DFT results

With rev-vdW-DF2, we obtain for the transition state for diffusion of F into the Rh(100) surface (the most weakly bound atom of an adsorbed layer of 10.4 F atoms/nm² (6 per cell), with the others left on the surface, between its most stable site up to 2.15 Å deep and that 2.15 to 4.3 Å deep) (remark: the saddle leads to a state with a displaced host atom; the saddle leads to a state with another adatom moved) a largest displacement of a host atom (in the cell, from all its F atoms together) of 1.51 Å and a strain energy of the host lattice (in the cell, from all its F atoms together) of 4.85 eV.

Calculations on chemisorbed F on stepped Ir(211) (F coverage 9.6 atoms/nm² (7 per cell), most weakly bound adatom at its most stable site, the rest staying adsorbed) with rev-vdW-DF2 yield a largest displacement of a host atom (in the cell, from all its F atoms together) of 0.19 Å and a strain energy of the host lattice (in the cell, from all its F atoms together) of 0.66 eV.

Calculations on subsurface interstitial S in stepped Ru(10-15) (1.0 sulfur atoms per nm², in the most stable of the sites lying 2.15 to 4.3 Å under the surface) with rev-vdW-DF2 (remark: a host atom moved far off its site; metastable, as a structure with a displaced host atom lies over 1 eV lower) yield a largest displacement of a host atom of 1.35 Å and a strain energy of the host lattice of 5.01 eV.